First-principles data

According to DFT (PBEsol), TaNbN$_2$ (Pmm2, No. 25) has a density of states within about 0.4 eV of the Fermi level of 0.093 states/eV per atom, a shear modulus (Hill average) of 243.1 GPa, a Young's modulus (Hill average) of 592.6 GPa and a Poisson's ratio (Hill average) of 0.219.
According to DFT (r2SCAN), the (001) surface of cubic scandium nitride (20.3 Å film) has an ionization potential of 3.70 eV.
At the PBE+D3(BJ) level, S substituting for Se in CuSe2 (Pa-3) (6.25% S) shows a density of states within about 0.4 eV of the Fermi level of 0.578 states/eV per atom.
At the DFT (PBE) level, the (110) surface of MgHfN2 (I-42d) (5.1 Å film) shows a calculated smallest direct gap of 1.182 eV.
According to PET-OMat-S (machine-learned potential), the (11-20) surface of In$_2$PAs (P3m1, No. 156) (6.3 Å film) has a surface energy of 0.47 J/m2.
At the HSE06+D3(BJ) level, the (111) surface of cubic silver(I) oxide (Pn-3m, No. 224) (8.2 Å film) shows an electron affinity of 4.02 eV.
At the MS2 level, MoSiAs (P4/nmm, No. 129) shows a density of states within about 0.4 eV of the Fermi level of 0.538 states/eV per atom.
At the DFT (PBEsol) level, a Sb$_\text{Cd}$ center in CsNiCl3-type cesium cadmium bromide (1 in 6) shows a lattice constant a of 7.631 Å, a lattice constant c of 6.811 Å, a mean distance from the doped site to its 6 nearest neighbours of 2.908 Å and a change in volume per atom of 1.890 %.